Computed values

Q: What does GGA-PBEsol give for a (100) thin film of TiCo2Al (film thickness ~9 Å, plane indexed on the ordered lattice, Ga replacing the outermost Al atoms) (remark: doubtful: the cells may be in different spin or electronic states, so their differences needn't come from the stated change)?
A: The magnetic moment is 0.1 μB/atom.

Q: What does LDA give for Co4Ni (Immm)?
A: The magnetic moment is 1.5 μB/atom.

Q: What does r²SCAN give for a (11-20)-oriented surface of NaLiCuF6 (P312, no. 149) (d_slab = 10.1 Å)?
A: The magnetic moment is 0.2 μB/atom.

Task: estimate the GGA-PBEsol result for Rh2CoAl3 (P4/mmm, no. 123).
Answer: magnetic moment 0.0 μB/atom

Q: What does HSE06 give for Cr2TaNbC4 (R-3m, no. 166)?
A: The magnetic moment is 0.6 μB/atom.

Q: What does r²SCAN give for a (110)-oriented surface of Ni7Cu3 (C2/m, no. 12) (d_slab = 10.1 Å)?
A: The magnetic moment is 0.5 μB/atom.

Q: What does HSE06 give for a (11-20)-oriented surface of CoPd (P-6m2, no. 187) (d_slab = 5.3 Å)?
A: The magnetic moment is 1.2 μB/atom.

Task: estimate the GGA-PBEsol result for the (100) surface of Fe2CoPt (I-4m2) (7.2 Å film).
Answer: magnetic moment 2.0 μB/atom

Task: estimate the LDA result for a (010)-oriented surface of MnCr2TaO8 (Cmmm, no. 65) (d_slab = 9.6 Å) (remark: not the ground state).
Answer: magnetic moment 0.6 μB/atom

Task: estimate the LDA result for Mn2Au10AlIn (I4/mmm).
Answer: magnetic moment 0.6 μB/atom

Q: What does LDA give for rocksalt AmP?
A: The magnetic moment is 3.0 μB/atom.

Task: estimate the GGA-PBEsol result for a (110)-oriented surface of FeRh2Al3 (P4/mmm, no. 123) (d_slab = 6.2 Å).
Answer: magnetic moment 0.3 μB/atom

Q: What does rVV10 give for Mo3WReS9Te (Cm, no. 8)?
A: The magnetic moment is 0.0 μB/atom.

Q: What does r²SCAN give for Fe2PdNi2 (P4/mbm)?
A: The magnetic moment is 1.6 μB/atom.

Task: estimate the HSE06 result for a (11-20)-oriented surface of Ru2Co (P-6m2, no. 187) (d_slab = 6.6 Å).
Answer: magnetic moment 1.3 μB/atom

Task: estimate the HSE06 result for a (110)-oriented surface of FeCoNi4 (Pmm2, no. 25) (d_slab = 4.0 Å).
Answer: magnetic moment 1.4 μB/atom

Task: estimate the WC result for a (0001) thin film of Fe2Al (≈10-Å-thick layer, film plane {111} in the underlying cubic frame).
Answer: magnetic moment 1.4 μB/atom

Task: estimate the LDA result for a (100) thin film of YMnSiN (film thickness ~7 Å, plane indexed on the ordered lattice, Ni replacing the outermost Mn atoms).
Answer: magnetic moment 0.2 μB/atom

Task: estimate the PBEsol+SOC result for a 2D sheet of MoTlOCl4 (C2, no. 5) (1 monolayer).
Answer: magnetic moment 0.1 μB/atom

Task: estimate the HSE06+D3(BJ) result for a 2D sheet of PdV2Te6 (C2/m, no. 12) (2L).
Answer: magnetic moment 0.3 μB/atom

Q: What does r2SCAN+rVV10 give for CrAu8 (I4/mmm, no. 139)?
A: The magnetic moment is 0.5 μB/atom.

Task: estimate the r²SCAN result for Ti3Mn4Cr (Im-3m) (remark: doubtful).
Answer: magnetic moment 1.5 μB/atom

Q: What does HSE06 give for a (110)-oriented surface of MnFeGa (I4mm, no. 107) (d_slab = 3.7 Å)?
A: The magnetic moment is 2.4 μB/atom.

Task: estimate the r²SCAN result for a (11-20)-oriented surface of PtPdNi2 (R-3m, no. 166) (d_slab = 4.0 Å).
Answer: magnetic moment 0.7 μB/atom

Q: What does GGA-PBEsol give for Y4Mn3Re3Ni2Si8 (I-42m, no. 121)?
A: The magnetic moment is 0.2 μB/atom.

Q: What does LDA+U give for a (110)-oriented surface of VGeO4 (I41md, no. 109) (d_slab = 8.9 Å)?
A: The magnetic moment is 0.2 μB/atom.

Q: What does BLYP+U give for a (001)-oriented surface of rocksalt NdP (d_slab = 5.8 Å)?
A: The magnetic moment is 1.5 μB/atom.

Task: estimate the MVS result for YVGe (P4/nmm, no. 129).
Answer: magnetic moment 0.0 μB/atom

Task: estimate the HSE06 result for InCrO2 (R-3m, no. 166).
Answer: magnetic moment 0.8 μB/atom

Q: What does LDA give for a (100) thin film of Sr2CoPtO6 (~8 Å thick, outermost O replaced by Se)?
A: The magnetic moment is 0.4 μB/atom.

Task: estimate the LDA+U result for Ba3Zn2NiO6 (C2, no. 5).
Answer: magnetic moment 0.2 μB/atom

Q: What does HSE06 give for CrGe2F6 (P-1, no. 2)?
A: The magnetic moment is 0.4 μB/atom.